DFT results

Calculations on TaTe4 in P4/mcc with PET-OMat-S (machine-learned potential) yield a bulk modulus B_0 of 31 GPa.
With DFT (r2SCAN), we obtain for Si a bulk modulus B_0 of 96 GPa. Measurements on Si (Fd-3m) find a bulk modulus of 102 GPa (diamond structure, single crystal).